DFT results

r2SCAN meta-GGA gives TaNbO5 in Pmn21, orthorhombic (-3% uniaxial strain parallel to [001]) an a-axis lattice constant of 3.885 angstrom, a b lattice parameter of 3.950 angstrom, a lattice parameter c of 12.59 angstrom, a density ρ of 6.082 g/cm^3, a mean nearest-neighbour distance of 1.868 angstrom and a d_min(O–first shell) of 1.776 angstrom.
r2SCAN meta-GGA gives ordered Rb0.5K0.5NbO3 in P4/mmm, tetragonal (-1.6% uniaxial strain parallel to [001]) an a-axis lattice constant of 5.699 angstrom, a lattice parameter c of 3.953 angstrom, a density ρ of 5.255 g/cm^3, a mean nearest-neighbour distance of 2.161 angstrom, a d_min(Rb–first shell) of 2.836 angstrom and a longest center-to-vertex distance in the Rb coordination polyhedron of 2.850 angstrom.
GGA-PBE predicts that CdSn3S4 in R-3m (+1.5% uniaxial strain along [0001]) has an a-axis lattice constant of 4.068 angstrom, a lattice parameter c of 40.36 angstrom, a density ρ of 5.139 g/cm^3, a mean nearest-neighbour distance of 2.873 angstrom, a d_min(Cd–first shell) of 2.799 angstrom and a longest center-to-vertex distance in the Cd coordination polyhedron of 2.799 angstrom.
GGA-PBE gives ZrTi4V2N7 in R3m, rhombohedral ((0001) biaxial strain, ε = +2%) an a-axis lattice constant of 3.074 angstrom, a lattice parameter c of 50.90 angstrom, a density ρ of 5.773 g/cm^3, a mean nearest-neighbour distance of 2.135 angstrom, a d_min(Ti–first shell) of 2.130 angstrom and a longest center-to-vertex distance in the Ti coordination polyhedron of 2.158 angstrom.